DFT results

* fluorite-type CoSi2 (Fm-3m, #225), (111) surface, 12.4 Å film: DFT-LDA work function 5.20 eV [experiment: CoSi2 (Fm-3m): work function 4.4 eV]